Simulation summary

cubic aluminium antimonide, (110) face, t_film = 19.6 Å
functional: PBE
remark: doubtful: it includes the strain energy of another functional's geometry
surface energy σ: 0.55 J/m2

AuZr2 (space group #139), (001) face, t_film = 11.4 Å
functional: LDA
surface energy σ: 2.47 J/m2

Hf3Si2 (space group P4/mbm), (100) surface, 3.5 Å film
functional: SevenNet-0 (machine-learned potential)
surface energy σ: 2.49 J/m2

α-lithium aluminium oxide, (11-20) face, t_film = 8.5 Å
functional: r2SCAN
remark: doubtful: it includes the strain energy of another functional's geometry
surface energy σ: 2.23 J/m2

lanthanum orthotantalate (LaTaO4) (space group #13), (010) face, t_film = 17.0 Å
functional: r²SCAN+rVV10
surface energy σ: 0.90 J/m2

lutetium(III) nitride (LuN) (space group #225), (001) face, t_film = 11.8 Å
functional: PBE
surface energy σ: 1.18 J/m2

hafnium titanate (HfTiO4) (space group #12), (100) face, t_film = 6.0 Å
functional: SevenNet-l3i5 (machine-learned potential)
surface energy σ: 0.53 J/m2

In2CTe (space group #160), (11-20) face, t_film = 8.0 Å
functional: PBE
surface energy σ: 0.42 J/m2

CoNiGeSi (space group #26), (010) face, t_film = 5.8 Å
functional: PBEsol
surface energy σ: 2.42 J/m2

Sb4S3Te3 (space group #12), (010) face, t_film = 4.1 Å
functional: PBEsol
remark: doubtful: it includes the strain energy of another functional's geometry
surface energy σ: 0.33 J/m2

MnP-type platinum monogermanide (space group #62), (001) face, t_film = 6.0 Å
functional: MACE-MPA-0 (machine-learned potential)
surface energy σ: 0.86 J/m2

CoNiSi4 (space group #12), (100) face, t_film = 18.5 Å
functional: r²SCAN+rVV10
remark: doubtful: it includes the strain energy of another functional's geometry
surface energy σ: 1.71 J/m2

GeSiO4 (space group Pc), (010) surface, 14.1 Å film
functional: PET-OMAD-S (machine-learned potential)
surface energy σ: 1.50 J/m2

CsCl-type TaW, (110) face, t_film = 6.9 Å
functional: PET-OMat-S (machine-learned potential)
surface energy σ: 2.82 J/m2

Sn2STe (space group #8), (010) face, t_film = 4.3 Å
functional: PBE
remark: doubtful: it includes the strain energy of another functional's geometry
surface energy σ: 0.09 J/m2

Ta5Nb (space group P2/m), (100) surface, 5.7 Å film
functional: r2SCAN
remark: doubtful: it includes the strain energy of another functional's geometry
surface energy σ: 2.88 J/m2

rhodium monosilicide (RhSi) (space group #14), (010) face, t_film = 4.6 Å
functional: RPBE
remark: doubtful: it includes the strain energy of another functional's geometry
surface energy σ: 1.48 J/m2

TiCrC2 (space group #166), (11-20) face, t_film = 8.8 Å
functional: LDA
remark: doubtful: it includes the strain energy of another functional's geometry
surface energy σ: 3.30 J/m2

trigonal GST-124, (10-11) face, t_film = 3.7 Å
functional: PBE
surface energy σ: 0.30 J/m2

CoFe (space group #74), (001) face, t_film = 15.9 Å
functional: PET-OMat-S (machine-learned potential)
surface energy σ: 2.27 J/m2

Zn2STe (space group #160), (11-20) face, t_film = 4.0 Å
functional: PBE
remark: doubtful: it includes the strain energy of another functional's geometry
surface energy σ: 0.13 J/m2

SnSi5C2 (space group #8), (010) face, t_film = 5.4 Å
functional: PET-OMAD-S (machine-learned potential)
surface energy σ: 1.32 J/m2

In2BrI (space group #38), (010) face, t_film = 7.0 Å
functional: LDA
surface energy σ: 0.28 J/m2

copper indium oxide (CuInO2) (space group #156), (11-20) face, t_film = 3.4 Å
functional: r²SCAN+SOC
remark: doubtful: it includes the strain energy of another functional's geometry
surface energy σ: 0.61 J/m2

lead monosulfide (PbS) (space group #186), (11-20) face, t_film = 6.2 Å
functional: PBE
remark: doubtful: it includes the strain energy of another functional's geometry
surface energy σ: 0.38 J/m2

TiW3Al2C2 (space group P3m1), (11-20) surface, 7.5 Å film
functional: PET-OMat-S (machine-learned potential)
surface energy σ: 2.49 J/m2

CoSbS (space group P213), (001) surface, 8.6 Å film
functional: PBEsol
surface energy σ: 1.06 J/m2

Sc2Al (space group #194), (10-10) face, t_film = 16.8 Å
functional: LDA
remark: doubtful: it includes the strain energy of another functional's geometry
surface energy σ: 1.73 J/m2

FeCo2Ni3 (space group #12), (100) face, t_film = 4.0 Å
functional: MEAM (force field)
surface energy σ: 1.75 J/m2

Al2PAs (space group #160), (11-20) face, t_film = 5.9 Å
functional: revPBE
remark: doubtful: it includes the strain energy of another functional's geometry
surface energy σ: 0.74 J/m2

NaLiAl2S4 (space group #156), (11-20) face, t_film = 9.6 Å
functional: PBEsol
remark: doubtful: it includes the strain energy of another functional's geometry
surface energy σ: 0.10 J/m2

Hf3TiNb2N6 (space group #12), (100) face, t_film = 20.0 Å
functional: PET-OMAD-S (machine-learned potential)
surface energy σ: 1.20 J/m2